| crystal | space group | case | theory | formation energy E_f [eV] |
|---|---|---|---|---|
| Mg2BaGe2 | I4/mmm, No. 139 | neutral Ba vacancy, Ba-rich | r2SCAN meta-GGA | 2.87 |